Calculated properties

According to optB86b-vdW, InAlN2 (Pmn21, #31) (+1.6% uniaxial strain along [010], other dimensions held) has a theoretical smallest direct gap of 0.996 eV. In the lab, Al0.5In0.5N (alloy, wurtzite, P63mc) shows an optical gap of 2.56 eV (film, sputtered on sapphire, degenerate n-type 10^20-10^21 cm-3, Burstein-Moss shifted). According to SevenNet-l3i5 (machine-learned potential), Mo3W3Pt2 (R32, #155) (on the lattice of Ta3Mo3Pt2) (remark: without LO-TO splitting) has a highest zone-center phonon frequency of 203 cm⁻¹. At the DFT-r2SCAN level, In2GaAsSb2 (Imm2, #44) shows a lowest optical phonon at the zone centre (negative if imaginary) of 42.95 cm⁻¹, a mean lattice thermal conductivity at 300 K of 10.40 W/(m K) and a mean lattice thermal conductivity at 300 K with a single isotope of each element of 10.45 W/(m K). At the PET-OMAD-S (machine-learned potential) level, In2Ga2AlSb5 (I-4m2, #119) shows a volume of 31.0 Å³ per atom. At the PET-MAD-S 1.6 (machine-learned potential) level, CaAuAs (P63mc, #186) (remark: doubtful) shows an elastic constant C44 of 22.58 GPa, a Poisson's ratio (Hill average) of 0.290, a longitudinal speed of sound in a polycrystal of 3.629 km/s, a transverse speed of sound in a polycrystal of 1.974 km/s and an elastic Debye temperature of 232.5 K. At the SOGGA level, Co2NiCu3Sn6 (R-3, #148) shows a density of states within about 0.4 eV of the Fermi level of 0.554 states/eV per atom and an energy of mixing from NiCuSn2 and CoCuSn2 in the P-3m1 structure of -0.328 meV/atom. At the mBEEF level, CaRh3SnGe (P-6m2, #187) (remark: doubtful: it includes the strain energy of another functional's geometry) shows a formation energy of -0.74 eV per atom. According to DFT-PBEsol, Na2ScAsS4 (P2/m, #10) has a lowest optical phonon at the zone centre (negative if imaginary) of 17.86 cm⁻¹, a mean electronic relative permittivity of 8.346 and a long-wavelength refractive index (mean over directions) of 2.889. At the MACE-MPA-0 (machine-learned potential) level, ScPtCuZn (F-43m, #216) shows an elastic constant C44 of 53.67 GPa and a Poisson's ratio (Hill average) of 0.427. At the DFT-PBEsol level, In5PAs3Sb (Imm2, #44) shows a lowest optical phonon at the zone centre (negative if imaginary) of 34.78 cm⁻¹. At the DFT-r2SCAN level, Sr2La2Ag2Se5S (C2/m) shows a static dielectric constant of 15.9. At the HSE06+BSE level, KCu2BiCl6 (R-3, #148) shows a binding energy of the lowest direct exciton of 0.947 eV and an energy of the lowest bright exciton of 2.513 eV.